DFT results

HSE run on orthorhombic Zn4MgSe4Te(010) surface (Imm2, #44), slab thickness = 8.2 Å finished: surface energy = 0.34 J m⁻²
optPBE-vdW run on monoclinic Ti4Mg4SrBaO14 (Cm, #8) (remark: doubtful) finished: average electron effective mass = 1.27 m₀